Computed values

PET-OMAD-S (machine-learned potential) run on As3In4P [I-42m], point defect As_P^{0}, supercell size: 32 atoms, reference: pure elements finished: E_form = 0.02 eV
DFT-PBE run on w-boron arsenide, point defect B_As^{0}, 36-atom host supercell, As-rich regime finished: E_form = 2.37 eV
DFT-PBEsol run on MgHgS2 [R3m], neutral Hg vacancy, 28-atom cell, from the pure elements finished: E_form = 2.97 eV
DFT (LDA) run on PtNiS2 [R3m], neutral Pt vacancy, 28-atom cell, from the pure elements (remark: doubtful: it includes the strain energy of another functional's geometry) finished: E_form = 2.02 eV
PET-MAD-S 1.6 (machine-learned potential) run on BGa3P3Sb [P3m1], point defect P_Ga^{0} (site 2 of 3), supercell size: 32 atoms, reference: pure elements finished: E_form = 2.66 eV
PET-MAD-S 1.6 (machine-learned potential) run on CHf4N3 [Cmmm], point defect Va_C^{0}, supercell size: 32 atoms, reference: pure elements finished: E_form = 2.30 eV
DFT-PBE run on NbSi4Ti [Amm2], point defect Va_Si^{0} (site 3 of 4), supercell size: 30 atoms, reference: pure elements finished: E_form = 0.44 eV
revPBE run on Hf5N8Nb3 [P2/m], point defect Nb_Hf^{0} (site 2 of 3), supercell size: 32 atoms, reference: pure elements (remark: doubtful: it includes the strain energy of another functional's geometry) finished: E_form = 1.17 eV